First-principles data

Ti (P6_3/mmc, hexagonal), in shear on (0001) along [1-100], other stresses relaxed by r2SCAN (remark: in r2SCAN the structure is unstable, or nearly so, even before it's strained) => length of the most stretched Ti–Ti bond at 17.5% shear strain 3.138 angstrom, length of the most stretched Ti–Ti bond at 19.2% shear strain 3.186 angstrom, length of the most stretched Ti–Ti bond at 20.1% shear strain 3.223 angstrom, length of the most stretched Ti–Ti bond at 21% shear strain 3.657 angstrom